[r2SCAN+D4] ikunolite (Bi4S3): bulk modulus = 32 GPa
[r²SCAN] Sc2ZrRe5 (R-3m), (02-21) surface: WF = 3.1 eV
[r²SCAN] K2BeS2 (Ibam, #72): V/N = 24 Å³/atom
[r2SCAN+rVV10] Sr3P2O(310) surface (P4/mbm, #127): surface energy per unit area = 1.0 J/m^2
[r²SCAN] MgZn2BeTe4 (Pc, #7): magnetic moment per atom = 0.0 Bohr magnetons per atom
[the study of doping limits (r2SCAN+rVV10, against HSE06's band edges)] K4SnS4 (P-43n, #218): n-type dopability limit below the conduction-band minimum (CBM) = 0.18 eV
[HSE06] BiO2 (C2/c, #15): computed smallest direct band-gap energy E_g,dir = 2.42 eV [measured: optical gap = 2.0 eV (monoclinic, powder, UV-Vis diffuse reflectance)]
[a search for hops corrected in HSE06 (with a learned potential, which alone relaxed some or all structures)] LiFeO2 (Fd-3m, #227), ion: Li, by: vacancy, directions: 1: V_Li hopping barrier E_mig for the easiest percolating pathway at the HSE06 level = 0.25 eV
[HSEsol] Li2BeGeS4 (Pmn21, #31): computed electronic band gap = 3.0 eV
[PET-MAD corrected by r2SCAN, by classical dynamics] Cu2Se (P-1, #2), element: Cu, temperature: 600, vacancies: 0 (remark: from a line fitted to a curved Arrhenius plot): E_a for Cu diffusion (perfect lattice, DFT-corrected MLIP-MD) = 0.33 eV
[r²SCAN] Sc3BO2 (P63/mmc, #194): density = 4.00 g cm⁻³, decomposition energy ΔE_d (compound minus competing phases) = 255 meV/atom, cohesive energy per atom = 6.11 eV/atom, density of states at the Fermi level = 0.49 per eV per atom
[r²SCAN] MnFe5Si4 (C2/m, #12): elastic shear modulus = 163 GPa, Young's modulus = 402 GPa
[r²SCAN] MoRe3C2 (P-6m2, #187): bulk modulus = 396 GPa
[r2SCAN+D4] UO2(SeO3) (C2/c, #15), (100) facet, another cut of the same face: surface energy per unit area = 0.1 J/m^2
[r2SCAN+rVV10] W7S22 (P1, #1): density = 5.22 g cm⁻³, decomposition energy ΔE_d (compound minus competing phases) = 22 meV/atom, cohesive energy per atom = 5.00 eV/atom
[r²SCAN] RbSr3Nb8O16 (P21/m, #11): elastic shear modulus = 62 GPa, Young's modulus = 162 GPa
[r²SCAN] Mg2Ni3Pt (P63/mmc, #194) (remark: the magnetic order is undecided): magnetic moment per atom = 0.1 Bohr magnetons per atom
[r²SCAN] La3Mg3Ni2Zn (P-62m, #189): V/N = 23 Å³/atom
[r2SCAN+rVV10] Rb2Sn2O3 (R-3m): formation energy = -1.6 eV/atom
[the study of a defect (r2SCAN, against HSE06's band edges)] BiSbO3 (P21/c, #14), Sn_{Sb}: dopant defect formation energy with E_F at the centre of the gap = 1.53 eV
[r²SCAN] Ba5Sc2Nb14O23F2 (I4/mmm): formation energy = -2.8 eV/atom
[r²SCAN] cubic InN(110) surface: surface energy per unit area = 1.5 J/m^2
[r2SCAN+rVV10] KTlHg2S4 (I222, #23): formation energy = -0.5 eV/atom
[r2SCAN+DMFT at 600 K with a fixed double counting] Heusler Co2NbGa, double counting: fixed, kelvin: 600: magnetic-ion character at the poorer band edge in DMFT, set to 0 if gapless or if a wide band determines the gap = 0.00 %
[r²SCAN] Zr6C5 (C2/m, #12): V/N = 14 Å³/atom
[PBEsol] La3Ge2(10-11) surface (R-3, #148): surface energy per unit area = 0.8 J/m^2
[PBEsol] Ti2Ga5Ge (P-4m2): V/N = 15 Å³/atom
[HSE06] Mn3In2Cl8 (C2/m, #12): computed smallest direct band-gap energy E_g,dir = 3.50 eV
[r²SCAN] ZrFe6Sn6 (P6/mmm): formation energy = 0.0 eV/atom
[r²SCAN] Pt2BrCl3 (Cmc21), (010) surface: surface energy per unit area = 0.0 J/m^2
[r²SCAN] MnSn2O5(01-2) surface (P-1, #2): valence band maximum below the vacuum level = 5.5 eV
[r²SCAN] Tl3AsSe3 (R3m, #160): ε_∞ (r2SCAN) = 10.55